Calculations on AlIn2N3 (P3m1, #156) (+0.5% uniaxial strain along [0001]) with LAK yield an electron effective mass m* of 0.13 m_0.